First-principles data

LDA gives Ba2NbTiO6 [P4/mmm, No. 123] (ε_biax = -2% in the (110) plane) a volume per atom of 12.5 Å^3/atom.
RPBE predicts that InAgO [P4/mmm, No. 123] has a ΔHf of -0.17 eV atom⁻¹.
LDA predicts that In3NPAs [P3m1, No. 156] has a DOS within ~0.2 eV of EF of 0.123 states/eV per atom.
rev-vdW-DF2 gives WMoTe4 [P-6m2, No. 187] a cell length a of 3.549 Å, a cell length c of 14.10 Å, a mass per unit volume of 8.527 g cm⁻³ and a mean nearest-neighbour distance of 2.741 Å.
LDA gives ZnSiN2 [R3m, No. 160] a computed energy band gap of 0.81 eV.
r²SCAN gives YSc3GaN5 [R3m, No. 160] (using the YSc3InN5 cell parameters) a mh* (harmonic average over directions) of 0.595 m_e.
PBE0@PBE predicts that HgCd3S3Se [P3m1, No. 156] has a computed energy band gap of 1.59 eV.
HSE06 gives Al3InP4 [Amm2, No. 38] (atomic ordering with Imm2 symmetry) (remark: doubtful: it includes the strain energy of another functional's geometry) a ΔE relative to the P-43m configuration of 7.051 meV per atom.
PBE predicts that Tl3ClBr2 [P-6m2, No. 187] (ε_biax = +2.4% in the (0001) plane) (remark: without LO-TO splitting) has a maximum zone-center phonon frequency (no LO-TO splitting) of 125 cm⁻¹.
PBEsol gives Co2NiSi6 [P-3m1] (-0.5% biaxial strain in the (0001) plane) a cell length a of 3.755 Å, a cell length c of 9.223 Å, a mass per unit volume of 5.088 g cm⁻³, a mean nearest-neighbour distance of 2.282 Å, a shortest center-to-vertex distance in the Si coordination polyhedron of 2.265 Å and a maximum first-shell bond length around silicon of 2.671 Å.
PBE predicts that LaLuO3 [P3m1, No. 156] (+2.4% equibiaxial strain in (0001), other strain components zero) has a mean nearest-neighbour distance of 2.295 Å, a shortest center-to-vertex distance in the La coordination polyhedron of 2.397 Å and a maximum first-shell bond length around lanthanum of 2.717 Å.
PBE+D3(BJ) predicts that WNbSe4 [P-3m1, No. 164] has a volume per atom of 20.5 Å^3/atom.